{"compound": "Nb2IrPd", "system": "(110)-oriented film, approximately 8 Å thick, with V on the outermost Nb sites", "method": "hybrid DFT (HSE06)", "density of states N(E) averaged over approximately EF ± 0.2 eV [states/eV per atom]": 0.489}
{"compound": "FeIr2Ni8", "space_group": "C2/m, #12", "system": "(100) surface, t_film = 12.3 Å", "method": "hybrid DFT (HSE06)", "remark": "doubtful: the run may have ended in a false, metastable or unconverged electronic or spin state", "density of states N(E) averaged over approximately EF ± 0.2 eV [states/eV per atom]": 0.249, "spin polarisation in the vicinity of the Fermi level [%]": -6.98}